Computed values

| compound | space group | method | result |
|---|---|---|---|
| La7ScAl8O24 | Pm-3m | r2SCAN | electron density of states mass 2.5 m_e; effective density of conduction states at 300 K 9.8e+19 per cm³; distance to the next conduction band 0.00 eV; hole mass 1.6 m_e; hole density of states mass 5.9 m_e; effective density of valence states at 300 K 3.6e+20 per cm³ |
| copper(II) phosphate | R3 | r2SCAN | electron density of states mass 20 m_e; effective density of conduction states at 300 K 2.2e+21 per cm³; distance to the next conduction band of its spin 0.01 eV; hole mass 3.7 m_e; hole density of states mass 4.4 m_e; effective density of valence states at 300 K 2.3e+20 per cm³ |
| PmH2Br | P-3m1 | r2SCAN+rVV10 | electron density of states mass 2.0 m_e; effective density of conduction states at 300 K 7.3e+19 per cm³; distance to the next conduction band 0.40 eV; hole mass 0.28 m_e; hole density of states mass 0.71 m_e; effective density of valence states at 300 K 1.5e+19 per cm³ |
| CaB3O5(OH) | Pna21 | r2SCAN | electron density of states mass 0.66 m_e; effective density of conduction states at 300 K 1.4e+19 per cm³; distance to the next conduction band 0.36 eV; hole mass 9.0 m_e; hole density of states mass 10 m_e; effective density of valence states at 300 K 8.1e+20 per cm³ |
| Hf3Ni4Bi4 | I-42m | r2SCAN | electron density of states mass 0.40 m_e; effective density of conduction states at 300 K 6.4e+18 per cm³; distance to the next conduction band 0.09 eV; hole mass 0.65 m_e; hole density of states mass 2.0 m_e; effective density of valence states at 300 K 7.1e+19 per cm³ |
| Ba2HgO3 | R-3m | r2SCAN | electron density of states mass 3.3 m_e; effective density of conduction states at 300 K 1.5e+20 per cm³; distance to the next conduction band 1.00 eV; hole mass 3.4 m_e; hole density of states mass 7.9 m_e; effective density of valence states at 300 K 5.6e+20 per cm³ |
| Tl4Ni7(PO4)6 | Cm | r2SCAN+U | electron density of states mass 6.9 m_e; effective density of conduction states at 300 K 4.6e+20 per cm³; distance to the next conduction band of its spin 0.00 eV; hole mass 8.2 m_e; hole density of states mass 6.8 m_e; effective density of valence states at 300 K 4.5e+20 per cm³ |
| Ga7AlP8 | F-43m | r2SCAN | electron density of states mass 1.3 m_e; effective density of conduction states at 300 K 3.8e+19 per cm³; distance to the next conduction band 0.00 eV; hole mass 0.43 m_e; hole density of states mass 1.5 m_e; effective density of valence states at 300 K 4.6e+19 per cm³ |
| Rb2(N3)I | P4/mbm | r2SCAN+rVV10 | electron density of states mass 0.92 m_e; effective density of conduction states at 300 K 2.2e+19 per cm³; distance to the next conduction band 0.12 eV; hole mass 2.7 m_e; hole density of states mass 7.6 m_e; effective density of valence states at 300 K 5.3e+20 per cm³ |
| Mg3O(OH)4 | P-3m1 | r2SCAN+rVV10 | electron density of states mass 0.46 m_e; effective density of conduction states at 300 K 7.8e+18 per cm³; distance to the next conduction band 0.98 eV; hole mass 3.1 m_e; hole density of states mass 6.0 m_e; effective density of valence states at 300 K 3.6e+20 per cm³ |
| zirconium molybdate | C2/m | r2SCAN+rVV10 | electron density of states mass 1.3 m_e; effective density of conduction states at 300 K 3.7e+19 per cm³; distance to the next conduction band 0.21 eV; hole mass 3.0 m_e; hole density of states mass 4.4 m_e; effective density of valence states at 300 K 2.3e+20 per cm³ |
| Fr3P2Cl9 | P-3m1 | r2SCAN+rVV10 | electron density of states mass 2.2 m_e; effective density of conduction states at 300 K 8.1e+19 per cm³; distance to the next conduction band 0.08 eV; hole mass 1.0 m_e; hole density of states mass 1.1 m_e; effective density of valence states at 300 K 2.7e+19 per cm³ |